Simulation summary

We ran r²SCAN on La3O6Sc (space group Cmc2_1) (for T = 300 K) and found that its third- to second-order force ratio F3/F2 in percent at classical thermal displacements is 16, its percent 4-phonon contribution to τ⁻¹ of heat-carrying phonons is 7 and its coherence contribution to lattice thermal conductivity in percent is 16.

When AgLaSe4Sr2 (space group P2/m) is calculated with r2SCAN+rVV10 (remark: has imaginary modes), the lowest phonon frequency ω_min (imaginary shown as negative) is -21 cm^-1, the high-frequency edge of the phonon DOS is 211 cm^-1 and the highest LO phonon frequency at Γ is 211 cm^-1.